Simulation summary

In2Te3 in P1, No. 1, Sn_{In} center (4-fold site), 1/14 substitution
functional: HSE06+D3(BJ)
calculated HOMO-LUMO energy gap ΔEHL: 0.000 eV

Al8As5Sb3 in P1, Sn substituting for Sb (site 3 of 3), 1 in 6
functional: WC
calculated HOMO-LUMO energy gap ΔEHL: 0.000 eV

ordered Sn0.4375Si0.0625Ge0.5 in P1, No. 1, neutral V_{Ge} center (site 2 of 8), calculated in a cell of 32 atoms
functional: HSE06 hybrid DFT
calculated HOMO-LUMO energy gap ΔEHL: 0.000 eV

Ge4SeSn2Te5 in Pm, No. 6, Ga_{Ge} center (next to 6 Te), 1/8 substitution
functional: optB86b-vdW
calculated HOMO-LUMO energy gap ΔEHL: 0.000 eV

Ca3Cu2P4Zn2 in P-3m1, No. 164
functional: vdW-DF3-opt2
calculated HOMO-LUMO energy gap ΔEHL: 0.000 eV

kesterite AgCuSe4SnZn, Bi_{Sn} center, 1/4 substitution
functional: rev-vdW-DF2
calculated HOMO-LUMO energy gap ΔEHL: 0.000 eV

Cd7S3SeTe3 in Cm
functional: DFT (PBEsol)
calculated HOMO-LUMO energy gap ΔEHL: 0.000 eV

KInH in R-3m, neutral K vacancy, 24-atom cell
functional: DFT (PBEsol)
remark: doubtful: the moment doesn't fit the electron count, so bands are partly filled on this k-mesh
calculated HOMO-LUMO energy gap ΔEHL: 0.000 eV

ordered InGaS1.5Se1.5 in R3, No. 146, neutral V_{S} center, calculated in a cell of 40 atoms
functional: DFT-LDA
calculated HOMO-LUMO energy gap ΔEHL: 0.077 eV

ordered W0.5Mo0.5STe in Pm, No. 6, neutral V_{W} center (site 1 of 2), calculated in a cell of 24 atoms
functional: HSE06 hybrid DFT
calculated HOMO-LUMO energy gap ΔEHL: 0.000 eV

ZnAs2 in P21/c, Sb substituting for Zn (site 2 of 2), 1 in 8
functional: MS1
calculated HOMO-LUMO energy gap ΔEHL: 0.000 eV

In4Ga2AsSb5 in P3m1, neutral Ga-on-Sb antisite (site 4 of 5), 36-atom cell
functional: r2SCAN meta-GGA
calculated HOMO-LUMO energy gap ΔEHL: 0.000 eV

Na2Li2IrO4 in C2/m, neutral O vacancy (3-fold site), 27-atom cell
functional: HSE06 hybrid DFT
calculated HOMO-LUMO energy gap ΔEHL: 1.341 eV
net μ_spin per cell: 3 Bohr magnetons
highest spin moment of any atom: 0.723 Bohr magnetons

stannite Cu2CdGeSe4 in I-42m, Au substituting for Cu, 12.5% Au
functional: DFT (PBEsol)
calculated HOMO-LUMO energy gap ΔEHL: 0.000 eV

CoCrCu2O4 in C2/m, No. 12, vanadium dopant on a chromium site, 1/4 substitution
functional: GAM
calculated HOMO-LUMO energy gap ΔEHL: 0.000 eV

As4HfNi2Pd2TiZr in Pm, No. 6
functional: r²SCAN+rVV10
calculated HOMO-LUMO energy gap ΔEHL: 0.000 eV

AsGa6N3P2 in C222, No. 21, Hg_{Ga} center (site 2 of 2), 16.7% Hg doping
functional: rVV10
calculated HOMO-LUMO energy gap ΔEHL: 0.000 eV

AsBa2BiCd in Cmc21, No. 36, C_{As} center, 1/6 substitution
functional: r²SCAN+D3(BJ)
calculated HOMO-LUMO energy gap ΔEHL: 0.000 eV

AsKSe2 in Cc, No. 9, Cl_{Se} center (site 2 of 4), 1/16 substitution
functional: r2SCAN meta-GGA
calculated HOMO-LUMO energy gap ΔEHL: 0.915 eV

Cd4Zn3S5Te2 in R3m, neutral S vacancy (site 3 of 5), 42-atom cell
functional: HSE06 hybrid DFT
calculated HOMO-LUMO energy gap ΔEHL: 0.133 eV

BBaNaO3 in C2/m, No. 12, N_{O} center (site 1 of 2), 1/24 substitution
functional: r²SCAN+D4
calculated HOMO-LUMO energy gap ΔEHL: 1.964 eV

ordered MoS0.75Se0.25Te in P3m1, No. 156, Cl_{Te} center (site 1 of 4), 1/12 substitution
functional: vdW-DF2
calculated HOMO-LUMO energy gap ΔEHL: 0.000 eV

BiSe3Si in R-3, No. 148, In_{Si} center, 1/6 substitution
functional: rVV10
calculated HOMO-LUMO energy gap ΔEHL: 0.000 eV

ordered Hf0.5Zr0.5S0.75Se1.25 in P1, No. 1, As_{Se} center (site 4 of 5), 1/10 substitution
functional: r²SCAN+D3(BJ)-ATM
calculated HOMO-LUMO energy gap ΔEHL: 0.000 eV